DFT results

Pd in Fm-3m, I bound to a monovacancy, I adjacent to 12 Pd by RPBE on rescaled r2SCAN geometries (remark: not checked against measurements; run without spin, though r2SCAN would give the crystal moments; the small cell strains the interstitial, raising its energy) → binding energy E_b between the vacancy and the I interstitial (zero-point vibrations omitted, positive if binding is favourable) 4.33 eV, energy released when the vacancy captures an interstitial I atom (positive if exothermic, with r²SCAN zero-point correction) 4.35 eV